We ran PBEsol ΔSCF on r2SCAN+rVV10 geometries on a surface N atom (bonded to 2 H and Si, and to Si of the adsorbate; donating an H bond to N; level with the adsorbate-free surface's top heavy atom) beside the adsorbed product of the step N-H* + N-Si(SiCl3)Cl2* → (N)2Si(SiCl3)Cl* + HCl (earlier: Si2Cl6 binds at N-H and loses Cl as HCl; SiCl3 = trichlorosilyl) on β-Si3N4(0001) (6.0 NH2/nm², 6.0 NH/nm²) (at a coverage of 0.67/nm²) (remark: its lab check passed, but had no case like this; the product may have lower forms) and found that its N 1s XPS binding energy referred to the vacuum level of the surface before adsorption and calibrated to a single measured peak is 402.62 eV and its ΔBE(N 1s) vs. the substrate peak is 2.06 eV. We ran PBEsol ΔSCF on HSE06 geometries on an N atom (bonded to 1 H at 1.01 Å and 2 Si at 1.70 to 1.71 Å; 1.9 Å into the amorphous SiO2 from the interface) in a stack of SiO2/Si(001) structure after nitridation (remark: atoms' shifts narrowly missed their lab check; one small model of the interface) and found that its binding energy of the nitrogen 1s core level with respect to the top of the silicon valence band, calibrated on one measured line is 398.25 eV. We ran r2SCAN ΔSCF on an N atom (bonded to 6 Ta at 2.17 to 2.30 Å; 3.1 Å from the defect's centre; 2.2 Å into the electrode from the electrode's outer plane) at an N vacancy (4.4 Å into the electrode from the electrode's outer plane) in a stack of amorphous HfO2 between TaN(001) electrodes with 4.8 more O per nm² (remark: atoms' shifts narrowly missed their lab check; one small model of the interface; the stack has a lower, rebuilt form) and found that its N 1s BE (vs. EF, calibrated to one measured line) is 398.08 eV and its EB(N 1s) − mean EB(N 1s, defect-free electrode interior) is 0.06 eV. We ran r2SCAN ΔSCF on r2SCAN+rVV10 geometries on an N atom (bonded to C) of intact adsorbed CN on adsorbate-free Cu(111) (at a coverage of 1.14/nm²) (remark: its lab check passed, but had no case like this) and found that its N 1s BE (vs. EF, one-point calibration to experiment) is 396.46 eV. We ran PBEsol ΔSCF on r2SCAN+rVV10 geometries on an N atom (bonded to 2 C and Si, and to Hf of the surface) of intact adsorbed SiMe3(NMe2) on HfO2 (amorphous, 6.7 surface OH per nm²) (at a coverage of 0.84/nm²) (remark: its lab check passed, but had no case like this; one small patch, and a learned potential made the glass) and found that its N 1s XPS binding energy referred to the vacuum level of the surface before adsorption and calibrated to a single measured peak is 403.54 eV. When a surface N atom (bonded to H and 3 Al; level with the adsorbate-free surface's top heavy atom; one of 2 alike) beside reacted H2O2 (split into O2 (on Al) and 2 × H (on N)) on clean (10-10)-oriented AlN surface (at a coverage of 1.08/nm²) is calculated with PBEsol ΔSCF on r2SCAN+rVV10 geometries (remark: its lab check passed, but had no case like this; other products may be lower), the N 1s XPS binding energy referred to the vacuum level of the surface before adsorption and calibrated to a single measured peak is 402.38 eV and the ΔBE(N 1s) vs. the substrate peak is 1.03 eV. When an N atom (bonded to 2 C and Zr, and to Ga of the surface) of intact adsorbed Zr(NMe2)4 on bare a-InGaZnO4 (at a coverage of 0.86/nm²) is calculated with PBEsol ΔSCF on r2SCAN+rVV10 geometries (remark: its lab check passed, but had no case like this; one small patch, and a learned potential made the glass; partly dissociated, with a bond stretched by over 18%), the N 1s XPS binding energy referred to the vacuum level of the surface before adsorption and calibrated to a single measured peak is 404.12 eV. When an N atom (in C4H12HfN2; bonded to 2 C and Hf, and to Zn of the surface; one of 2 alike) of the adsorbed product of the step Hf(NMe2)3* → Hf(NMe2)2* + NMe2* (earlier: Hf(NMe2)4 dissociates at its bond to NMe2) on clean wz-ZnO(10-10) surface (at a coverage of 0.75/nm²) is calculated with HSE06 ΔSCF on r2SCAN+rVV10 geometries (remark: its lab check passed, but had no case like this; the product may have lower forms), the N 1s XPS binding energy referred to the vacuum level of the surface before adsorption and calibrated to a single measured peak is 403.42 eV. We ran RPBE ΔSCF on r2SCAN+rVV10 geometries on an N atom (in C6H18N3Si; bonded to 2 C and Si; N-C 1.47 to 1.48 Å, N-Si 1.79 Å) of reacted SiH(NMe2)3 (split into C6H18N3Si (on Si) and H (on Ni)) on clean NiSi(010) slab (Miller indices referred to the Pnma cell with b shortest) (at a coverage of 0.89/nm²) (remark: its lab check passed, but had no case like this; the thin slab distorts; the surface is metastable, as it has a lower form; other products may be lower) and found that its N 1s BE (vs. EF, one-point calibration to experiment) is 399.39 eV. When an N atom (in C6H18N3Sn; bonded to 2 C and Sn) of the adsorbed product of the step O-H* + Sn(NMe2)4 → O-Sn(NMe2)3* + HNMe2 on silanol-terminated SiO2 (α-cristobalite, (101) face) with 4.9 single ≡Si–OH sites per nm² (at a coverage of 0.61/nm²) is calculated with PBEsol ΔSCF on r2SCAN+rVV10 geometries (remark: its lab check passed, but had no case like this; the product may have lower forms), the N 1s XPS binding energy referred to the vacuum level of the surface before adsorption and calibrated to a single measured peak is 404.33 eV. We ran HSE06 ΔSCF on r2SCAN+rVV10 geometries on a surface N atom (bonded to 2 H and Si, and to Mo of the adsorbate; 0.1 Å below the adsorbate-free surface's top heavy atom; N-Si 1.77 Å, N-adsorbate Mo 2.59 Å) beside intact adsorbed MoO2Cl2 on Si(100)-(2×1), with one NH2 and one H on each dimer, and every NH2 on the same side of the row (coverage 0.85 per nm²) (remark: its lab check passed, but had no case like this; at best metastable, as a reacted form is lower) and found that its N 1s XPS binding energy referred to the vacuum level of the surface before adsorption and calibrated to a single measured peak is 402.59 eV. We ran r2SCAN ΔSCF on r2SCAN+rVV10 geometries on an N atom (in C8H24N4Ta; bonded to 2 C and Ta; N-C 1.44 Å, N-Ta 2.06 Å) of reacted Ta(NMe2)5 (split into C8H24N4Ta (on Rh) and C2H6N (on Rh)) on bare Rh(111) (coverage 1.01 per nm²) (remark: its lab check passed, but had no case like this; other products may be lower; the hole is probably overscreened in this small cell; a charge-transfer final state, so the main line may lie higher) and found that its N 1s BE (vs. EF, one-point calibration to experiment) is 397.92 eV. We ran r2SCAN ΔSCF on r2SCAN+rVV10 geometries on an N atom (in N2; bonded to N, and to Ru of the surface) of reacted N2O (split into N2 (on Ru) and O (on Ru)) on Ru(0001) with one hcp-bound O atom per four top-layer Ru atoms (2×2 periodicity) (at a coverage of 0.99/nm²) (remark: other products may be lower) and found that its N 1s BE (vs. EF, one-point calibration to experiment) is 400.32 eV. When an N atom (bonded to 3 Si at 1.70 to 1.81 Å; 1.7 Å from the defect's centre; 0.9 Å into the 4H-SiC from the interface) at a Si dangling bond (backed by two C and one N) (charge +1; 0.9 Å into the 4H-SiC from the interface) in a stack of nitrided SiO2/4H-SiC(11-20) is calculated with PBEsol ΔSCF on HSE06 geometries (remark: atoms' shifts narrowly missed their lab check; one small model of the interface), the N 1s XPS peak position in binding energy (4H-SiC VBM at zero, calibrated to one measured peak) is 397.64 eV. When an N atom (in C8H21N2Si; bonded to H, C and Si, and to Si of the surface) of reacted SiH2(NHtBu)2 (split into C8H21N2Si (on Co and Si) and H (on Co and Si)) on clean Si-Co-Si trilayer-terminated CoSi2(111) (at a coverage of 0.91/nm²) is calculated with r2SCAN ΔSCF on r2SCAN+rVV10 geometries (remark: its lab check passed, but had no case like this; other products may be lower), the N 1s BE (vs. EF, one-point calibration to experiment) is 398.83 eV. When an N atom (bonded to 2 C and Hf, and to Ta of the surface; one of 3 alike) of intact adsorbed HfCp(NMe2)3 on bare, distorted (100) surface of cubic TaN (at a coverage of 0.65/nm²) is calculated with PBEsol ΔSCF on r2SCAN+rVV10 geometries (remark: its lab check passed, but had no case like this; the thin slab distorts; the surface is metastable, as it has a lower form; the slab is probably too thin, so it may be 0.4 eV off; a bond of the surface opens), the N 1s BE (vs. EF, one-point calibration to experiment) is 399.09 eV and the ΔBE(N 1s) vs. the substrate peak is 0.45 eV. We ran PBEsol ΔSCF on r2SCAN+rVV10 geometries on an N atom (bonded to 3 F) of gaseous nitrogen trifluoride (NF3) (isolated-molecule calculation) and found that its N 1s BE (vs. E_vac, one-point calibration to experiment) is 414.13 eV and its EB(N 1s) − EB(N 1s of N bonded to 3 H in gas-phase NH3) is 8.61 eV. We ran r2SCAN ΔSCF on r2SCAN+rVV10 geometries on an N atom (bonded to 2 C and Hf, and to Mg of the surface; N-C 1.46 Å, N-Hf 2.15 Å, N-surface Mg 2.29 Å; one of 2 alike) of intact adsorbed Hf(NMe2)4 on bare MgO(100) (coverage 0.71 per nm²) (remark: its lab check passed, but had no case like this) and found that its N 1s XPS binding energy referred to the vacuum level of the surface before adsorption and calibrated to a single measured peak is 402.37 eV. When an N atom (in C10H28N5Ta; bonded to 2 C and Ta; N-C 1.32 to 1.47 Å, N-Ta 2.23 Å) of reacted Ta(NMe2)5 (split into C10H28N5Ta (on Ir and O) and 2 × H (on Ir)) on Ir(111) slab with a p(2×2) array of O adatoms in threefold fcc positions (¼ monolayer) (at a coverage of 0.98/nm²) is calculated with PBEsol ΔSCF on r2SCAN+rVV10 geometries (remark: its lab check passed, but had no case like this; other products may be lower), the N 1s BE (vs. EF, one-point calibration to experiment) is 397.69 eV. We ran RPBE ΔSCF on r2SCAN+rVV10 geometries on an N atom (in N2; bonded to N) of reacted N2O (split into N2 (on Co) and O (on Co)) on adsorbate-free Co(0001) (at a coverage of 1.19/nm²) (remark: other products may be lower) and found that its N 1s BE (vs. EF, one-point calibration to experiment) is 398.78 eV. When an N atom (bonded to 2 H and N, and to Al of the surface) of intact adsorbed N2H4 on Al2O3 (amorphous, 7.2 surface OH per nm²) (at a coverage of 0.90/nm²) is calculated with PBEsol ΔSCF on r2SCAN+rVV10 geometries (remark: one small patch, and a learned potential made the glass; the surface is metastable, as it has a lower form), the N 1s XPS binding energy referred to the vacuum level of the surface before adsorption and calibrated to a single measured peak is 407.02 eV. We ran HSE06 ΔSCF on r2SCAN+rVV10 geometries on an N atom (bonded to H, N and C) of gaseous tert-butylhydrazine (tBuNHNH2) (isolated molecule) and found that its N 1s BE (vs. E_vac, one-point calibration to experiment) is 405.18 eV and its EB(N 1s) − EB(N 1s of N bonded to 3 H in gas-phase NH3) is -0.34 eV. When a surface N atom (bonded to 4 Ga; 2.8 Å below the surface's top heavy atom; one of 12 alike) of GaN(0001) with 0.75 Cl per top-layer Ga atom is calculated with r2SCAN ΔSCF on r2SCAN+rVV10 geometries (remark: its lab check passed, but had no case like this; the slab has an unscreened polarization field), the N 1s BE (vs. E_vac, one-point calibration to experiment) is 403.45 eV and the final-state term of ΔEB(N 1s) relative to the substrate peak is 0.07 eV. We ran PBEsol ΔSCF on r2SCAN+rVV10 geometries on a surface N atom (bonded to 3 Ti, and to Ti of the adsorbate; level with the adsorbate-free surface's top heavy atom) beside the adsorbed product of the step N-H* + TiCl4 → N-TiCl3* + HCl on TiN(111), with a full layer of NH in the places of the next N (coverage 1.08 per nm²) (remark: its lab check passed, but had no case like this; an idealized termination; the product may have lower forms) and found that its N 1s BE (vs. EF, one-point calibration to experiment) is 396.29 eV and its ΔBE(N 1s) vs. the substrate peak is -1.14 eV. We ran PBEsol ΔSCF on r2SCAN geometries on an N atom (bonded to 6 Ti at 2.11 to 2.13 Å; 4.2 Å into the electrode from the electrode's outer plane) in a stack of amorphous ZrO2 between TiN(001) electrodes (remark: atoms' shifts narrowly missed their lab check; one small model of the interface; the stack has a lower, rebuilt form) and found that its N 1s BE (vs. EF, calibrated to one measured line) is 397.41 eV, its N 1s BE shift vs. the electrode-interior average is 0.02 eV, its N 1s core-level shift in the initial-state approximation, referenced to the mean line inside the electrode is 0.02 eV and its N 1s final-state shift (screening part only) relative to the electrode-interior mean is 0.00 eV. We ran PBEsol ΔSCF on r2SCAN+rVV10 geometries on an N atom (in CH3N; bonded to C, and to 3 Mo of the surface) of the adsorbed product of the step NMe2* → NMe* + CH3* (earlier: NMe2 is adsorbed alone) on adsorbate-free Mo(110) (at a coverage of 0.89/nm²) (remark: its lab check passed, but had no case like this; the product may have lower forms) and found that its N 1s BE (vs. EF, one-point calibration to experiment) is 397.59 eV. We ran r2SCAN ΔSCF on r2SCAN+rVV10 geometries on an N atom (bonded to 2 C and Ta; one of 3 alike) of gaseous (tert-butylimido)tris(ethylmethylamido)tantalum (Ta(NtBu)(NEtMe)3) (isolated-molecule calculation) (remark: its lab check passed, but lacked some of these elements) and found that its N 1s BE (vs. E_vac, one-point calibration to experiment) is 402.97 eV, its EB(N 1s) − EB(N 1s of N bonded to 3 H in gas-phase NH3) is -2.55 eV, its initial-state component of the N 1s binding energy shift with respect to N coordinated by 3 H atoms in gaseous NH3 is -0.10 eV and its final-state relaxation contribution to the N 1s chemical shift from nitrogen bonded to 3 hydrogen atoms in the free NH3 molecule is -2.45 eV. When an added N atom (bonded to 2 O at 1.40 Å and 1 Hf at 2.05 Å; 0.8 Å into the amorphous In2O3 from the interface) at an O vacancy with added NH (charge +4; 1.3 Å into the amorphous In2O3 from the interface) in a stack of amorphous HfO2 film on amorphous In2O3 is calculated with r2SCAN ΔSCF on HSE06 geometries (remark: atoms' shifts narrowly missed their lab check; one small model of the interface; includes a wider rearrangement of the stack; atoms move off their sites; the passivant doesn't stay bonded at the defect), the N 1s core-level binding energy referenced to the a-In2O3 VBM (calibrated against one experimental line) is 398.95 eV. When an N atom (bonded to 2 C and Hf) of intact adsorbed Hf(NMe2)4 on adsorbate-free W(110) (at a coverage of 0.88/nm²) is calculated with r2SCAN ΔSCF on r2SCAN+rVV10 geometries (remark: its lab check passed, but had no case like this; at best metastable, as a reacted form is lower; the hole is probably overscreened in this small cell; a charge-transfer final state, so the main line may lie higher), the N 1s BE (vs. EF, one-point calibration to experiment) is 398.22 eV. We ran r2SCAN ΔSCF on r2SCAN+rVV10 geometries on an N atom (bonded to 2 C, and to Si and Ti of the surface) of intact adsorbed pyridine on bare C54-TiSi2(001) (coverage 0.64 per nm²) (remark: its lab check passed, but had no case like this; the thin slab distorts; the surface is metastable, as it has a lower form) and found that its N 1s BE (vs. EF, one-point calibration to experiment) is 398.82 eV.